Simulation summary

DFT (r2SCAN) run on TaMoAsP (Imm2) finished: atomic volume = 16 Å^3/atom
r2SCAN+SOC run on Y3PdIn5 (P-62m), +0.75% uniaxial strain along [1-100] finished: atomic volume = 24 Å^3/atom